DFT results

| compound | system | functional | remark | integral adsorption energy per adsorbate at 9.4 nm⁻² (negative if bound) [eV] |
|---|---|---|---|---|
| an adlayer of atomic Zn on Co(0001) | 0.85 nm² cell | r²SCAN+rVV10//rev-vdW-DF2 | not checked against measurements; lies above a mixture of thinner and denser layers in rev-vdW-DF2; its magnetic state may differ from rev-vdW-DF2's | -1.94 |